Si5 Sn1 (P3m1, #156) | r²SCAN (remark: doubtful: the gap is so narrow that the bands may be inverted) | mean electron mass 0.29 electron masses
YTlOSe (Pmm2), +0.8% biaxial strain in the (010) plane | GGA-PBE | mean electron mass 0.46 electron masses
ordered Mg0.5Zn0.25Hg0.25S0.25Te0.75 (Pmm2, #25) | DFT-LDA | mean electron mass 0.10 electron masses
BaTi2O5 (C2) | r²SCAN | mean electron mass 1.07 electron masses